| compound | symmetry | functional | remark | result | measured |
|---|---|---|---|---|---|
| P21/m ZrS3(001) on Fd-3m La2Zr2O7(110) | - | r²SCAN+rVV10 with HSE06 band edges | - | valence-band edge of the film above that of the substrate -0.201 eV; conduction-band edge of the film above that of the substrate -3.78 eV | - |
| BeGeAs2 | I-42d | r2SCAN | - | K_0 77 GPa | - |
| fcc Pd (100) deposited on monoclinic AlGa3N4 (010) [wurtzite (11-20)] | - | r²SCAN+rVV10 | - | shortest interfacial contact distance 2.08 Å; potential step due to the interface dipole 0.312 eV | - |
| ScSi on Cd2SeTe(110) | - | r2SCAN | - | interfacial energy σ -0.520 J/m2 | - |
| Fm-3m Li2Te(110) on Fm-3m Mg2Sn(110), fit 3 | - | r²SCAN+rVV10 | - | work per unit area to separate the interface into two free surfaces 1.06 J/m2; shortest interfacial contact distance 2.81 Å; potential step due to the interface dipole -0.761 eV | - |
| Ba3Pt on a-Al2O3 | - | r2SCAN | a learned potential made the glass; this method failed a lab check: effective work function on HfO₂ | effective work function (EWF) 3.25 eV | - |
| cubic BaTe (100) deposited on tetragonal TeO2 (100) | - | r²SCAN+rVV10 | - | work per unit area to separate the interface into two free surfaces 0.557 J/m2; shortest interfacial contact distance 2.62 Å; potential step due to the interface dipole 0.219 eV | - |
| junction between GaPSb (Sb content 50%) and AlP on GaAs0.605P0.395(001) | - | HSE06 with spin–orbit coupling | - | conduction-band edge of the second layer above that of the first layer -0.555 eV; valence-band edge of the first layer above that of the second layer 1.55 eV; calculated energy gap of the first layer 1.05 eV; calculated energy gap of the second layer 2.05 eV | - |
| rhombohedral PdCoO2 (0001) deposited on TiSi2 (010) [Fddd], lattice match 2 | - | r²SCAN+rVV10 | - | work per unit area to separate the interface into two free surfaces 5.35 J/m2; shortest interfacial contact distance 2.26 Å; interfacial contact potential -0.0396 eV | - |
| tetragonal Zr3GeO8 (001)/tetragonal ZnP2 (001) interface | - | r²SCAN+rVV10 with HSE06 band edges | - | valence-band edge of the film above that of the substrate -3.29 eV; conduction-band edge of the film above that of the substrate 0.302 eV | - |
| hexagonal Zr3Al3C5 (0001)/zinc-blende AlSb (111)A interface, lattice match 2 | - | r²SCAN+rVV10 with HSE06 band edges | this method failed a lab check: a barrier's change between two metals on one substrate | n-type SBH 0.948 eV; p-type SBH 0.606 eV | - |
| cubic V3Sn (100)/tetragonal SnO2 (100) interface | - | r²SCAN+rVV10 with HSE06 band edges | this method failed a lab check: a barrier's change between two metals on one substrate | n-type SBH -0.479 eV; p-type SBH 3.33 eV | - |
| copper zinc tin sulfide | I-4, no. 82 | r2SCAN | - | misfit strain for the best symmetry-preserving match to InP(001) 9.1 %; smallest commensurate supercell area on InP(001) with strain ≤ 2% 227 Å²; epitaxial strain on InP(001) (best simple symmetry-preserving lattice match) 9.1 %; misfit strain for the best simple lattice match to InP(001) 9.1 % | - |
| cubic CaS (100) deposited on cubic Rb2Se (111) | - | r²SCAN+rVV10 | - | work per unit area to separate the interface into two free surfaces 0.205 J/m2; shortest interfacial contact distance 3.23 Å; potential step due to the interface dipole 0.876 eV | - |
| Fm-3m LiCl(100) on Pna21 ZnCl2(100) | - | r²SCAN+rVV10 with HSE06 band edges | - | valence-band edge of the film above that of the substrate -0.301 eV; conduction-band edge of the film above that of the substrate 2.03 eV | - |
| Dy1 Ni2 Si2 | I4/mmm, no. 139 | r2SCAN | - | rigidity modulus 78 GPa; modulus of elasticity 200 GPa | - |
| SiGe (001)–TiSi2 interface | - | r2SCAN | - | interfacial energy σ 1.57 J/m2 | - |
| Ga1 Ir1 Ti6 | Pm-3, no. 200 | PBEsol | - | magnetic moment 0.00 μB per atom | - |
| cubic ZnSe (110) deposited on cubic Cu3NbSe4 (110) | - | r²SCAN+rVV10 | - | work per unit area to separate the interface into two free surfaces 0.670 J/m2; shortest interfacial contact distance 2.32 Å; potential step due to the interface dipole 0.179 eV | - |
| C49 ZrSi2 (010) deposited on orthorhombic AlGaN2 (010) [wurtzite (10-10)], lattice match 2 | - | r²SCAN+rVV10 | this method failed a lab check: work of separation | work per unit area to separate the interface into two free surfaces 2.62 J/m2 | - |
| orthorhombic BaAg2 (011) deposited on cubic Pd3Sn (111) | - | r²SCAN+rVV10 | - | work per unit area to separate the interface into two free surfaces 1.76 J/m2; shortest interfacial contact distance 2.72 Å; interfacial contact potential -2.43 eV | - |
| Si (111)–Pb interface | - | r²SCAN with HSE06 band edges | - | n-type SBH 0.822 eV; p-type SBH 0.297 eV | Pb on Si: Schottky barrier for electrons 0.67 eV ((111) face, (7x7) interface, laterally homogeneous, I/V), Schottky barrier for holes 0.55 eV (300 K) |
| trigonal MgCl2 (0001)/orthorhombic PbBr2 (001) interface | - | r²SCAN+rVV10 with HSE06 band edges | - | valence-band edge of the film above that of the substrate -2.01 eV; conduction-band edge of the film above that of the substrate 1.48 eV | - |
| fcc Al (100)/cubic BeSe (110) interface | - | r²SCAN+rVV10 with HSE06 band edges | this method failed a lab check: a barrier's change between two metals on one substrate | n-type SBH 1.36 eV; p-type SBH 1.97 eV | - |